First-principles data

PBEsol gives CuAlBr4 (I-4) (remark: doubtful: it relaxed to a cell whose proportions differ from the given one's by over 8%) a mean electronic relative permittivity of 3.681, a long-wavelength refractive index (mean over directions) of 1.919 and a birefringence (extraordinary less ordinary index) of 0.053. PBEsol gives MgCu2SiSe4 (Pmn21) (+2.4% uniaxial strain along [010], other dimensions held) (remark: doubtful) a mean electronic relative permittivity of 8.489 and a long-wavelength refractive index (mean over directions) of 2.913.